LDA (VWN) run on RhSi2 (Fm-3m) finished: density of states N(E) averaged over approximately EF ± 0.4 eV = 0.328 states/eV per atom
HSE06 run on La2PSb (R-3m) finished: density of states N(E) averaged over approximately EF ± 0.4 eV = 0.105 states/eV per atom
PBEsol run on Cu2SiO4 (I-42d) finished: density of states N(E) averaged over approximately EF ± 0.4 eV = 0.811 states/eV per atom, degree of spin polarisation around EF = -27.68 %, largest on-site spin moment = 0.401 μB
LDA run on SrNiSi₃ (No. 42) finished: density of states N(E) averaged over approximately EF ± 0.4 eV = 0.313 states/eV per atom
r²SCAN+SOC run on AlSn₃Cu₂ (No. 42) finished: density of states N(E) averaged over approximately EF ± 0.4 eV = 0.351 states/eV per atom, ΔH_mix relative to Al₂Cu (I4/mcm) and Sn₂Cu (I4/mcm) = 66.74 meV/atom
GAM run on HfZrSn₂Se₈ (No. 119) finished: density of states N(E) averaged over approximately EF ± 0.4 eV = 0.320 states/eV per atom
r²SCAN+SOC run on In₂B₄As₃Bi₃ (No. 156), constrained to the In₂B₄As₃Sb₃ lattice finished: density of states N(E) averaged over approximately EF ± 0.4 eV = 0.060 states/eV per atom
PBEsol run on CoAgGaSe₂S (No. 1) (remark: not the ground state) finished: density of states N(E) averaged over approximately EF ± 0.4 eV = 0.539 states/eV per atom, degree of spin polarisation around EF = -28.35 %, largest on-site spin moment = 1.701 μB
LDA run on FeIn₂ (No. 69), constrained to the FeSn₂ lattice finished: density of states N(E) averaged over approximately EF ± 0.4 eV = 0.722 states/eV per atom, largest on-site spin moment = 2.067 μB
MS2 run on Zr4CO3 (Pm-3m) finished: density of states N(E) averaged over approximately EF ± 0.4 eV = 0.417 states/eV per atom
PBEsol run on Mg₂YLu₂In (No. 156) finished: density of states N(E) averaged over approximately EF ± 0.4 eV = 0.790 states/eV per atom, polycrystalline shear modulus in the Voigt-Reuss-Hill approximation = 30.26 GPa, Young's modulus (Voigt–Reuss–Hill average) = 76.45 GPa, ω_max(Γ) of the simulation cell = 241.1 1/cm, ΔH_mix relative to Mg₂Y₃In (P3̄m1) and Mg₂Lu₃In (P3̄m1) = -1.756 meV/atom, Voigt-Reuss-Hill Poisson ratio ν_VRH = 0.263
HSE06+D3(BJ) run on Pt₅Se₆Te₄ (No. 156), uniaxial strain ε = +1.5% along [112̄0] finished: density of states N(E) averaged over approximately EF ± 0.4 eV = 0.240 states/eV per atom, elastic strain energy = 2.026 meV/atom, uniaxial stress (+ tensile, − compressive) = 2.167 GPa
MS-PBEl run on Hf₂Pd₃Pt₃ (No. 69) finished: density of states N(E) averaged over approximately EF ± 0.4 eV = 0.187 states/eV per atom, ΔH_mix relative to HfPd₃ (Pm3̄m) and HfPt₃ (Pm3̄m) = -24.61 meV/atom
BEEF-vdW run on NiAgCu3Al2 (Cm) (remark: doubtful: it relaxed to a cell whose proportions differ from the given one's by over 8%) finished: density of states N(E) averaged over approximately EF ± 0.4 eV = 0.338 states/eV per atom, ΔH_mix relative to Ag₂Cu₃Al₂ (C2/m) and Ni₂Cu₃Al₂ (C2/m) = 13.56 meV/atom
r2SCAN run on CrS2 (Pa-3) finished: density of states N(E) averaged over approximately EF ± 0.4 eV = 0.145 states/eV per atom, largest on-site spin moment = 2.658 μB
HISS run on Al₂Ga₂N₂AsSb (No. 25) finished: density of states N(E) averaged over approximately EF ± 0.4 eV = 0.104 states/eV per atom, ω_max(Γ) of the simulation cell = 826.1 1/cm
PBEsol run on Ti₂Bi₅O₁₂ (No. 12) finished: density of states N(E) averaged over approximately EF ± 0.4 eV = 0.216 states/eV per atom, polycrystalline shear modulus in the Voigt-Reuss-Hill approximation = 45.99 GPa, Young's modulus (Voigt–Reuss–Hill average) = 124.3 GPa, Voigt-Reuss-Hill Poisson ratio ν_VRH = 0.352, polycrystalline longitudinal elastic wave velocity vl = 4.904 km/s, isotropic aggregate VS = 2.345 km/s
HSE06 run on In₃B₄P₄As₃ (No. 160) finished: density of states N(E) averaged over approximately EF ± 0.4 eV = 0.208 states/eV per atom
PBEsol run on HfTaPt₁₀ (No. 12) finished: density of states N(E) averaged over approximately EF ± 0.4 eV = 0.734 states/eV per atom
r²SCAN+rVV10 run on MgCd₅Zn₄Sn₂ (No. 139) finished: density of states N(E) averaged over approximately EF ± 0.4 eV = 0.317 states/eV per atom
r²SCAN+D3(BJ)+SOC run on NbS2 (P63/mmc) finished: density of states N(E) averaged over approximately EF ± 0.4 eV = 0.581 states/eV per atom
mBEEF run on HfTa₅Sn₂ (No. 115) finished: density of states N(E) averaged over approximately EF ± 0.4 eV = 1.065 states/eV per atom, ΔH_mix relative to Hf₃Sn (Pm3̄n) and Ta₃Sn (Pm3̄n) = 31.29 meV/atom
PBEsol run on Co₄AlInGaGe (No. 25) finished: density of states N(E) averaged over approximately EF ± 0.4 eV = 0.588 states/eV per atom, degree of spin polarisation around EF = 7.91 %, polycrystalline shear modulus in the Voigt-Reuss-Hill approximation = 76.98 GPa, Young's modulus (Voigt–Reuss–Hill average) = 201.3 GPa, ω_max(Γ) of the simulation cell = 320.8 1/cm, largest on-site spin moment = 0.602 μB
PBEsol run on Ru2NiAl3 (P4/mmm) finished: density of states N(E) averaged over approximately EF ± 0.4 eV = 0.587 states/eV per atom